{"formula": "ThAg2K2S4", "sg": "C2/m, no. 12", "case": "+1.6% axial strain along [100] at fixed cross-section", "xc": "DFT-r2SCAN", "ΔE vs. the undeformed cell [meV per atom]": 1.590, "longitudinal stress in uniaxial tension (+) or compression (−) [GPa]": 1.244}
{"formula": "CsLuGaF7", "sg": "Amm2", "xc": "SevenNet-0 (machine-learned potential)", "mean atomic volume [Å3/atom]": 15.4}